| Crystal | Case | Theory | Remark | Binding energy E_b of the oxygen 1s level with respect to the vacuum level of the surface without adsorbates (calibrated to one measured line) [eV] | O 1s BE shift from the substrate signal [eV] |
|---|---|---|---|---|---|
| CH3-functionalized a-SiO2 with 4.1 Si-CH3 sites per nm² | O atom (in C2H4O2; bonded to H and C; donating an H bond to O) of reacted acetic acid (turned into C3H7O2 (with CH3 from the slab, on Si)), coverage 0.69 per nm² | PBEsol ΔSCF on r2SCAN+rVV10 geometries | its lab check passed, but had no case like this; one small patch, and a learned potential made the glass; other products may be lower | 537.19 | -0.12 |